Computed values

Q: What does r²SCAN give for tetragonal AgCoBa2C (space group P4/mmm) (at 3 GPa) (remark: without LO-TO splitting)?
A: The maximum zone-center phonon frequency (no LO-TO splitting) is 707 cm^-1.

Q: What does PET-OMAD-S (machine-learned potential) give for rhombohedral Ag3Cs3Sb2 (space group R-3m) (remark: without LO-TO splitting)?
A: The maximum zone-center phonon frequency (no LO-TO splitting) is 197 cm^-1.

Task: estimate the optB88-vdW result for triclinic HgHI (space group P1) (remark: without LO-TO splitting).
Answer: maximum zone-center phonon frequency (no LO-TO splitting) 4151 cm^-1

Q: What does r²SCAN give for monoclinic HgAg2GeSe3Te (space group Cm) (remark: without LO-TO splitting)?
A: The maximum zone-center phonon frequency (no LO-TO splitting) is 260 cm^-1.

Task: estimate the r²SCAN result for rhombohedral InAsO2 (space group R-3m) (keeping the InScO2 lattice) (remark: without LO-TO splitting).
Answer: maximum zone-center phonon frequency (no LO-TO splitting) 555 cm^-1

Task: estimate the r²SCAN result for trigonal Mo2ZrSiC4 (space group P3m1) (remark: without LO-TO splitting).
Answer: maximum zone-center phonon frequency (no LO-TO splitting) 765 cm^-1

Task: estimate the r²SCAN result for monoclinic ScGaGe2O7 (space group C2) (remark: without LO-TO splitting).
Answer: maximum zone-center phonon frequency (no LO-TO splitting) 970 cm^-1

Task: estimate the r²SCAN result for orthorhombic In2Al2PAsSb2 (space group Fmm2) (under uniaxial strain of -2% in the [100] direction) (remark: without LO-TO splitting).
Answer: maximum zone-center phonon frequency (no LO-TO splitting) 375 cm^-1

Q: What does PET-OMAD-S (machine-learned potential) give for HfNbC (space group R3m) (remark: without LO-TO splitting)?
A: The maximum zone-center phonon frequency (no LO-TO splitting) is 608 cm^-1.

Q: What does r²SCAN give for monoclinic GaIn5AsPSb4 (space group Cm) (under uniaxial strain of +1% in the [100] direction) (remark: without LO-TO splitting)?
A: The maximum zone-center phonon frequency (no LO-TO splitting) is 293 cm^-1.

Task: estimate the r²SCAN result for orthorhombic Hf2B3C (space group Imm2) (keeping the Y2B3C lattice) (remark: without LO-TO splitting).
Answer: maximum zone-center phonon frequency (no LO-TO splitting) 729 cm^-1

Task: estimate the LDA+U result for TiSe2 (space group P42/mnm) (remark: without LO-TO splitting).
Answer: maximum zone-center phonon frequency (no LO-TO splitting) 319 cm^-1

Task: estimate the PBEsol result for rhombohedral Al5P3As2 (space group R3m) ((0001) plane strained biaxially by +2.4%) (remark: without LO-TO splitting).
Answer: maximum zone-center phonon frequency (no LO-TO splitting) 448 cm^-1

Task: estimate the PBEsol result for orthorhombic Ag2SiSTe2 (space group Cmc2_1) (remark: without LO-TO splitting).
Answer: maximum zone-center phonon frequency (no LO-TO splitting) 420 cm^-1

Q: What does PBEsol give for cubic ScGd3O (space group Pm-3m) (remark: not the ground state; without LO-TO splitting)?
A: The maximum zone-center phonon frequency (no LO-TO splitting) is 321 cm^-1.

Task: estimate the PBEsol result for Sc2NiP (space group Amm2) (remark: without LO-TO splitting).
Answer: maximum zone-center phonon frequency (no LO-TO splitting) 338 cm^-1